Within rev-vdW-DF2//r2SCAN+rVV10, the reaction Cl* + H* → HCl(g) (recombinative desorption) with one atom from each of two neighbouring top atoms that aren't dimerised (SiH-Cl and SiH-H) on otherwise H-covered Si(001)-2×1 under −3.0% in-plane strain (2.22 nm² cell) (remark: r2SCAN+rVV10 missed its lab check on barriers; a lower path may exist) is found to have an activation barrier of 1.89 eV and a reverse barrier (from the adsorbed products) of 1.21 eV. The reaction O-H* + (O)2AlMe* → (O)3Al* + CH4 (later ligand exchange; following O-H* + AlMe3 → O-AlMe2* + CH4 and then O-H* + O-AlMe2* → (O)2AlMe* + CH4; the grafted Al is bonded to two O and one OH of the surface) on non-crystalline SiO2 with 4.1 surface OH per nm² (1.45 nm² cell) was studied in ωB97M-V//r2SCAN+rVV10 (remark: r2SCAN+rVV10 missed its lab check on barriers; one patch of a glass that a learned potential made), where its activation barrier equals 1.16 eV. Within HSE06-D3(BJ)//r2SCAN+rVV10, the etch step (*N)2(*NH)Si(NH2) + H2O(g) → (*N)2(*NH)Si(OH) + NH3(g) (H2O replacing NH2) on amorphous Si3N4 with 4.3 NH2 and 4.3 NH per nm² (at the Si that starts bonded to N at 1.71, N at 1.71, N at 1.81 and N at 1.85 Å, whose 1.71 Å bond breaks, 1.16 nm² cell) (remark: r2SCAN+rVV10 missed its lab check on barriers; its edge-sharing tetrahedra may be unusually reactive; one patch of a glass that a learned potential made; one site of one small amorphous model; other bonds change too; the surface is metastable, as it has a lower form) is found to have an activation barrier (from the adsorbed state) of 1.41 eV, a transition-state energy (relative to the separated reactants) of 0.99 eV and a reverse barrier (from an intermediate) of 2.30 eV.